Computed values

* monoclinic BaBi2O4 (space group C2/m, #12): r²SCAN, an upper bound ferroelectric double-well depth 0.0 meV per atom, ferroelectric switching barrier 0.0 meV per atom